Calculated properties

Within r2SCAN, C at the Σ13 symmetric tilt grain boundary of fcc Cu with boundary plane (510) and tilt axis [001] (substituting for Cu 1.2 Å from the boundary plane, one solute atom per 0.98 nm²) (remark: this method missed its lab check) is found to have a segregation energy from an interstitial site in bulk Cu (negative if bound) of -0.25 eV.